{"compound": "gas-phase conversion of W(CH3O)2Br3 to W(CH3O)3Br2 via protonolysis by CH3OH with release of HBr", "method": "r2SCAN-D4//ωB97X-D3(BJ)", "remark": "the same calculation in ωB97M-V missed its lab check on transition metals' reaction enthalpies; strong spin-orbit coupling is left out", "heat of reaction ΔH at 298 K [kJ mol⁻¹]": 10.8}
{"compound": "a-HfO2 (6.7 OH/nm²)", "system": "recoil ejection of O from the surface, single trajectory, O bonded to 3 Hf atoms of the slab and 3.17 Å lower than the highest atom, given 12.65 eV of kinetic energy along the outward normal, 1.19 nm² supercell, T = 0 K", "method": "r2SCAN molecular dynamics", "remark": "a learned potential made the glass", "force on O at 4.44 fs (positive back toward the surface) [eV/Å]": 4.43, "force on O at 9.31 fs (positive back toward the surface) [eV/Å]": 5.58, "force on O at 14.03 fs (positive back toward the surface) [eV/Å]": 4.80, "force on O at 20.72 fs (positive back toward the surface) [eV/Å]": 2.25, "force on O at 28.37 fs (positive back toward the surface) [eV/Å]": 1.42, "force on O at 35.28 fs (positive back toward the surface) [eV/Å]": 0.90}
{"compound": "O dangling bond (backed by one Al and one H) with F in place of the O near the interface of amorphous Al2O3 on monolayer WSe2", "system": "z = 0.8 Å into amorphous Al2O3, with z = 0 at interface 2", "method": "HISS", "remark": "one site in one model; includes a wider rearrangement of the stack; its depth differs with its charge; not checked against measurements", "passivation reaction energy (negative if exothermic) exchanging atoms with F2 molecules and O2 molecules (Fermi level at mid-gap of monolayer WSe2) [eV]": -2.09}
{"compound": "amorphous In-Ga mixed oxide with a molar In-to-Ga ratio of 2:1", "system": "In atom (bonded to 4 O and 1 H; to 5 O without the defect; 1.82 Å from the defect) at an O vacancy with one H 4.3 Å away (charge -1; as H on metal; the missing O was bonded to 2 In and 1 Ga; the metals nearest to the vacant site are In at 1.8 Å, In at 2.0 Å, In at 2.2 Å, In at 2.3 Å and In at 3.8 Å)", "method": "r2SCAN", "remark": "such values missed their lab check, which had only other elements; a learned potential made the glass; it may ionize in a larger cell; metals trap two of the electrons, and in HSE06 such forms are almost never as stable as charge +1", "¹¹⁵In C_Q [MHz]": -139, "quadrupolar asymmetry parameter ηQ": 0.76}
{"compound": "alpha-Al2O3", "space_group": "R-3c", "system": "C on Al's site next to F on O's site, charge +3, C1 symmetry, local vibrational mode: the highest of 3", "method": "r2SCAN", "remark": "its lab check passed, but had no case like this", "ω_harm [cm^-1]": 1402, "harmonic vibrational wavenumber after ¹²C → ¹³C isotopic substitution of the defect's C [cm^-1]": 1361}
{"compound": "MoO2F2 on C2H5/Mo(110) at a precoverage of 3.6 C2H5/nm²", "system": "cell cross-section 1.12 nm^2", "method": "optB88-vdW//rev-vdW-DF2", "remark": "the same calculation in rev-vdW-DF2 missed its lab check on clean surfaces", "E_ads (negative if bound) [eV]": -4.04}
{"compound": "SnF4 (001)", "system": "reaction Sn(C2H5)* + F* + Zn(C2H5)2(g) → Sn(C2H5)2* + ZnF(C2H5)(g) at a top Sn atom (originally bonded to 6 F), 1.65 nm^2 surface supercell", "method": "RPBE//r2SCAN+rVV10", "remark": "not checked against measurements; a state may be metastable", "ΔE_uptake of the ligand [eV]": 1.04}
{"compound": "rhombohedral perovskite LaAlO3", "system": "Cl in an interstitial position, dopant-favourable growth limit, μ_Cl − μ_Cl(elemental) = -1.27 eV", "method": "r2SCAN with HSE06 band edges", "remark": "a lower state may be missing; not converged with the cell's size; the guest may have taken a host atom's site; not checked against measurements", "E_f(q = -1, EF = E_VBM) [eV]": 11.22}
{"compound": "SiH2Cl adsorbed on F-precovered (16.3 nm⁻²) Si-terminated NbSi2(10-12)", "system": "cell cross-section 1.53 nm^2", "method": "rev-vdW-DF2", "remark": "this method missed its lab check on clean surfaces; the surface itself rearranges; the layer rearranges into a higher form than its reference, and a lower one may exist; the layer has a lower arrangement that the search missed; may include a further rebuilding of the surface", "formation energy relative to SiH4(g), HCl(g) and H2(g) [eV]": -0.08, "ΔE_ads relative to the clean surface (positive = weaker adsorption) [eV]": 1.70}
{"compound": "Cl diffusion along the coherent interface of Ir(111) with Ru(0001)", "system": "surface cell ratio 1:1, misorientation 0°, Ru strain ε1 = 0.5%, ε2 = 0.5%", "method": "PBEsol", "remark": "the same calculation in r2SCAN missed its lab check; an idealized interface; the defect probably lies lower away from the interface", "ΔE_seg (reference: most stable solute site in bulk Ir, negative = segregation favored) [eV]": -0.67}
{"compound": "clean GaAs (110)", "system": "neutral O atom on As's site, periodic surface cell, 1.35 nm²", "method": "r2SCAN+rVV10", "remark": "includes a rearrangement of the surface; the dopant has lost some of that site's bonds", "average bond distance ⟨r⟩ to the surrounding host atoms for O in the second atomic plane [Å]": 1.96}
{"compound": "reaction N2H4* + Cl* → NH2NH* + HCl* on Ru(0001) precovered with 5.9 Cl per nm²", "system": "cell cross-section 1.02 nm^2", "method": "RPBE//rev-vdW-DF2", "remark": "not checked against measurements", "ΔE of reaction with adsorbates at infinite separation [eV]": 0.98}
{"compound": "reaction CH2NH2* → CH2* + NH2* on Al/Cu-terminated η2-CuAl(001) (axes b < c < a)", "method": "r2SCAN+rVV10//rev-vdW-DF2", "remark": "not checked against measurements", "ΔE of reaction with adsorbates at infinite separation [eV]": -0.26}
{"compound": "hydroxylated β-Ga2O3(010) surface with 5.8 terminal and 5.8 bridging OH groups per nm²", "system": "surface Ga atom (bonded to 5 O, and to N of the adsorbate; 1.7 Å below the adsorbate-free surface's top heavy atom) beside the adsorbed product of the step O-H* + Ti(NMe2)4 → O-Ti(NMe2)3* + HNMe2, surface concentration Γ = 0.73 nm⁻²", "method": "HSE06 ΔSCF on r2SCAN+rVV10 geometries", "remark": "its lab check passed, but had no case like this; its calibration, in a metal, may not carry over; the product may have lower forms", "Ga 2p3/2 binding energy (referenced to the vacuum level of the adsorbate-free surface, calibrated to one measured line) [eV]": 1122.28}
{"compound": "free-standing (101) slab of polar orthorhombic (Pca21) ZrO2 with 8 cation layers", "system": "polar axis [001], HF-covered surfaces (1 HF/37 Å² each)", "method": "r2SCAN+rVV10", "remark": "not checked against measurements; it may have no barrier to the lower form; only metastable", "effective coordination number CN_eff for cation plane 7, starting from the surface with positive polarization charge": 6.3, "effective coordination number CN_eff for cation plane 8, starting from the surface with positive polarization charge": 5.2}
{"compound": "elementary step Si2Cl6* → SiCl2SiCl3* + Cl* on the Co/Si-terminated CoSi(100) surface precovered by 2.6 acac nm⁻²", "system": "1.56 nm² cell, acac: acetylacetonate", "method": "RPBE//rev-vdW-DF2", "remark": "getting through the layer probably has a higher barrier; the reactant is unbound in this method, so this means little", "activation barrier relative to the adsorbed reactant [eV]": 2.18}
{"compound": "β-Si3N4(0001) with 6.0 NH2 and 6.0 NH per nm²", "system": "band of the rock of NH2 bonded to Si (the 2nd highest in wavenumber of 3 such; one mode per cell) at the reacting site after the step N-HfCl(NH2)2* + NH3 → N-Hf(NH2)3* + HCl (earlier: HfCl4 binds at N-H and loses Cl as HCl, then NH3 replaces the grafted group's Cl with NH2, releasing HCl (twice)), 1.5 nm² cell", "method": "r2SCAN+rVV10", "remark": "not checked against measurements; the product may have lower forms", "IR intensity per cell with the field normal to the surface [km/mol]": 6.9}
{"compound": "amorphous oxide with a metal composition of In:Ga:Zn = 1:1:4", "system": "Zn atom (bonded to 4 O; 3.87 Å from the defect) at an O vacancy holding two H (charge 0; as two H on metals; the missing O was bonded to 2 In and 2 Zn; nearest metals In at 2.0 Å, Zn at 2.1 Å, Zn at 2.2 Å, In at 2.9 Å and Ga at 3.1 Å)", "method": "r2SCAN", "remark": "not checked against measurements; a learned potential made the glass; with the core hole its sign may differ", "initial-state Zn 1s core-level binding energy shift relative to the Zn average in the defect-free film [eV]": 0.47, "change in the atom's initial-state Zn 1s binding energy on introducing the defect [eV]": 0.06}
{"compound": "tetragonal (P42/nmc) ZrO2 with Mg on 6.25% of the cation sites and Mo on 6.25% of the cation sites", "system": "stress-free, one quasi-random Zr28Mg2Mo2O64 cell", "method": "HSE06", "remark": "not checked against measurements; the tetragonal cell is distorted, and is tetragonal only on average", "computed band gap (counting any defect levels) [eV]": 3.88}
{"compound": "polar orthorhombic (Pca21) Hf0.75Zr0.25O2 with Ti on 3.12% of the cation sites", "system": "stress-free, one quasi-random Hf23Zr8TiO64 cell, uniform polarization reversal with the polar and spacer layers swapping roles", "method": "HSE06 on r2SCAN+rVV10 geometries", "remark": "another path to the same state is lower", "computed band gap (at the transition state) [eV]": 5.19}
{"compound": "diamond cubic Si", "space_group": "Fd-3m", "system": "interstitial Rh, charge +1, spin 1, about Td symmetry, nucleus: Rh with 10 Si at 2.45 to 2.75 Å, part of the defect and with the most spin", "method": "HSE06", "remark": "transition-metal guests' couplings missed their lab check; the orbital term is left out, and may be large", "principal component of the ¹⁰³Rh A tensor smallest in absolute value [MHz]": 30.8, "middle-magnitude eigenvalue of the ¹⁰³Rh hyperfine tensor A [MHz]": 30.8, "rhodium-103 principal hyperfine constant largest in magnitude [MHz]": 30.8, "core-polarization part of the isotropic ¹⁰³Rh hyperfine coupling [MHz]": 8.67}
{"compound": "cation-codoped polar orthorhombic HfO2 containing Sr (3.12% of cation sites) and W (3.12% of cation sites)", "system": "cell and ions relaxed to zero stress, single Hf30SrWO64 SQS cell", "method": "LDA", "average low-frequency dielectric constant at constant strain": 22.1, "static dielectric constant for E ∥ a (long axis), clamped cell": 19.9, "low-frequency dielectric constant along [010], clamped cell": 24.4, "εc at fixed strain (static, polar axis)": 22.0}
{"compound": "O_i near the a-HfO2/a-In2O3 interface", "system": "1.4 Å from interface 1 in a-In2O3, coordinated by 2 In and 1 O in the +2 charge state and by 4 In in the -2 charge state", "method": "HISS", "remark": "one site in one model; the glass itself may hold the carrier; not converged with the cell's size; the same calculation in HSE06 missed its lab check", "Et − Ev (0/-2), a-In2O3 [eV]": 2.25}
{"compound": "NiCl2* + H* → NiCl* + HCl* over the Ni/Si-terminated (111) face of NiSi at an initial H coverage of 2.6 nm⁻²", "system": "cell cross-section 1.16 nm^2", "method": "optB88-vdW//rev-vdW-DF2", "remark": "the same calculation in rev-vdW-DF2 missed its lab check on clean surfaces' barriers; the layer rearranges into a higher form than its reference, and a lower one may exist; the barrier may be too low, as DFT didn't follow the whole path", "reverse reaction barrier with respect to separately adsorbed products [eV]": 0.22}
{"compound": "GaAs", "system": "vacancy–As defect pair (V_Ga–As_Ga), charge 0, spin 1/2, about C1 symmetry, nucleus: As with 4 Ga at 2.45 to 2.47 Å, 4.05 Å from the atom with the most spin", "method": "HSE06", "remark": "probably depends on the cell's size; the isotropic part lacks core polarization; in a test radical the isotropic part was over 25% off the all-electron value", "smallest-magnitude principal value of the ⁷⁵As hyperfine tensor [MHz]": 3.59, "intermediate-magnitude principal value of the ⁷⁵As hyperfine tensor [MHz]": 4.22, "principal HFCC A(⁷⁵As), greatest in magnitude [MHz]": 52.2}
{"compound": "a-Si4O5N2", "system": "reaction Si-N + H2 → Si-H + H-N of one molecule with one Si-N bond, for one typical Si–N bond of length 1.73 Å, Si bound to 2 O and 2 N, departing N bound to 3 Si, Si–N–Si angles of 131° and 131° to this bond", "method": "r2SCAN+rVV10", "remark": "a learned potential made the glass; rough, as the saddle's unstable mode wasn't resolved; the attacked bond doesn't fully break; a higher saddle may lie on the way", "ZPE correction to the TS energy (relative to the gas-phase molecule and the empty glass) [eV]": 0.15}
{"compound": "gas-phase dissociative electron attachment e⁻ + SeMe(NiPr2) → SeMe⁻ + NiPr2", "method": "PBE0-D3(BJ)//ωB97X-D3(BJ)", "remark": "not checked against measurements", "thermodynamic threshold (T = 0 K) [eV]": 0.27}
{"compound": "In at the fcc Rh Σ5 (210)[001] symmetric tilt GB", "system": "1 solute atom per 0.81 nm²", "method": "r2SCAN", "remark": "not checked against measurements; the host has moments that may be an artifact", "ΔE_seg,FS from substitutional bulk Rh, minimum-energy site on either fracture surface, negative if bound [eV]": -1.71}
{"compound": "single Si vacancy in the near-interface region of SiO2 on (111)-oriented Si", "system": "Si side of interface 2, 3.8 Å in, site bound to 4 Si", "method": "HSE06", "remark": "one site in one model; shallow levels aren't counted; the defect moves or rebonds away from this site; a nearby site is lower; a lower state of another sort isn't counted; includes a wider rearrangement of the stack", "stable charge state q for EF = EV (Si) [e]": 2, "stable charge state with the Fermi level at the conduction band minimum of Si [e]": 0.00}
{"compound": "amorphous In-Ga mixed oxide with a molar In-to-Ga ratio of 1:2", "system": "O atom (bonded to 2 In and 1 Ga; 3.12 Å from the defect) at an O vacancy (charge 0; the missing O was bonded to 1 In and 2 Ga; nearest metals Ga at 1.5 Å, In at 1.9 Å, Ga at 2.4 Å, In at 3.2 Å and Ga at 3.6 Å)", "method": "r2SCAN", "remark": "not checked against measurements; a learned potential made the glass; with the core hole its sign may differ", "initial-state O 1s core-level binding energy shift relative to the O average in the defect-free film [eV]": -0.33, "change in the atom's initial-state O 1s binding energy on introducing the defect [eV]": -0.07}
{"compound": "amorphous Ga-Zn mixed oxide with a molar Ga-to-Zn ratio of 2:1", "system": "O atom (bonded to 3 Ga; 2.96 Å from the defect) at interstitial H (charge -1; as a hydroxyl; nearest metals Ga at 2.4 Å, Zn at 2.5 Å, Zn at 2.7 Å, Ga at 3.2 Å and Ga at 3.2 Å)", "method": "r2SCAN", "remark": "such values missed their lab check; a learned potential made the glass; metals trap two of the electrons", "C_Q(¹⁷O) [MHz]": 5.58, "quadrupolar asymmetry parameter ηQ": 0.29}
{"compound": "Ge", "system": "substitutional Co, at the measured lattice, charge -1, spin 1, about C3v symmetry, nucleus: Co with 4 Ge at 2.36 to 2.39 Å, part of the defect and with the most spin", "method": "r2SCAN on HSE06 geometries", "remark": "sensitive to the k-mesh", "site spin magnetisation (Voronoi-cell integration) [electrons]": 1.894}